Simulation summary

chalcopyrite GaAgSe2(102) surface in I-42d, Se-terminated, with Ag2Ga2Se2 beneath by DFT (r2SCAN) => surface energy σ 0.39 J/m²
Mg8Rh2Pd intermetallic in C2/m, (010) face, Mg8Rh2Pd-terminated, with Mg8Rh2Pd beneath by DFT (r2SCAN) => surface energy σ 1.04 J/m²